Computed values

Crystal & Symmetry & System & Functional & Remark & Result & expt. \\
\hline
TaHfC2 & C2/m & - & GGA-PBE & - & energy of formation -0.9 eV per atom & - \\
Zr3GeO8 & #12 & on the lattice of Sn3GeO8 & PBE+rVV10L & - & mean electron mass 0.63 electron masses & - \\
ordered Ga0.5Al0.5N & #156 & - & GGA-PBE & - & volume 11 Å³ per atom & - \\
zincblende magnesium telluride & - & - & PET-OMat-S (machine-learned potential) & without LO-TO splitting & top optical phonon 224 cm⁻¹ & MgTe (phase not stated): zone-centre TO phonon = 235 cm⁻¹ (300 K, Raman spectroscopy) \\
PbHgS2 & #156 & - & PET-OMat-S (machine-learned potential) & - & volume 31 Å³ per atom & - \\
BaSrHf2O6 & #123 & - & mBJ & doubtful & hole mass (harmonic mean over directions) 1.515 m_e & - \\
K4OI2 & I4/mmm & +2% biaxial strain in the (100) plane & GGA-PBE & - & calculated smallest direct gap 1.180 eV & - \\
AuNbCGe & #160 & - & RPBE & - & density of states within about 0.2 eV of the Fermi level 0.423 states/eV per atom; mean Fermi velocity 5.151 10⁵ m/s & - \\